Simulation summary

When scandium iodate [R-3] is calculated with r²SCAN+rVV10, the quadrupole coupling size (I) is 971 MHz and the highest NQR line (I) is 290 MHz.
We ran r2SCAN on the hafnium titanium copper silicide Hf2TiCu4Si4 [Immm] and found that its quadrupole coupling size (Ti) is 9.34 MHz, its highest NQR line (Ti) is 1.80 MHz, its field gradient Vzz (Cu) is -2.34 ×10²¹ V/m², its field gradient's asymmetry (Cu) is 0.37, its quadrupole coupling size (Cu) is 12.5 MHz and its highest NQR line (Cu) is 6.36 MHz.
We ran r2SCAN on MgGa2TeO6 [C2/c] and found that its quadrupole coupling size (Ga) is 19.4 MHz, its highest NQR line (Ga) is 10.4 MHz, its field gradient Vzz (Te) is -33.3 ×10²¹ V/m² and its field gradient's asymmetry (Te) is 0.57.
When GaAsO4 [I41md] is calculated with r2SCAN, the quadrupole coupling size (As) is 87.3 MHz and the highest NQR line (As) is 43.7 MHz.